Within MACE-MPA-0 (machine-learned potential), Mn2Ga2AlIn (space group Amm2) is found to have an elastic Debye temperature of 363.3 K.
CaMg5Se6 (space group P31m, trigonal) was studied in PET-MAD-S 1.6 (machine-learned potential), where its elastic Debye temperature equals 222.3 K.
ordered In0.5Al0.5P0.25Sb0.75 (space group Cm, monoclinic) was studied in PET-MAD-S 1.6 (machine-learned potential), where its elastic Debye temperature equals 246.3 K.
Within r2SCAN meta-GGA, Cs3Al2GaBi3H3 (space group R3) is found to have an elastic Debye temperature of 177.8 K.
Ag4Au5Cu (space group P2/m, monoclinic) was studied in PET-OMat-S (machine-learned potential), where its elastic Debye temperature equals 159.4 K.
Within DFT (PBEsol), ordered Mg0.4Cd0.6S0.2Se0.8 (space group R3m, rhombohedral) is found to have an elastic Debye temperature of 207.2 K.
BaIrAl4 (space group Pmma, orthorhombic) was studied in PET-OMat-S (machine-learned potential), where its elastic Debye temperature equals 336.4 K.
Within DFT (PBEsol), Hf2NbAl (space group Cmcm) is found to have an elastic Debye temperature of 276.7 K.